Compound, Case, Theory, Ligand carboxyl O–Mo Wiberg bond order, WBO for the Mo–alcohol OH bond of the ligand, WBI_min(Mo–OH), Highest WBI among the Mo–OH bonds, Mo–OH2 Wiberg bond index
[Mo(C6H6O7)(OH)2(H2O)] dissolved in water, "distorted octahedral, triplet, ligand bound by 1 alcohol OH and 2 carboxyl O, protonated at carboxyl O and coordinated alcohol O; ligand, in any protonation state: citrate", ωB97M-V/SMD//B3LYP-D4 with no outer waters, 0.50, 0.25, 0.87, 0.91, 0.31